DFT results

r²SCAN predicts that Ga6CuLa (P4/mmm) (remark: metallic, and in good metals electrons carry most of the heat) has an electronic part of the thermal conductivity at 300 K derived from the electrical resistivity via the W–F law of 40 W m-1 K-1, a B/G of 1.82, a speed of sound (longitudinal) of 4.56 km/s, a transverse speed of sound of 2.57 km/s, a mean sound speed of 2.86 km/s, a T_D of 322 K and a theoretical minimum κ_L of 0.77 W m-1 K-1.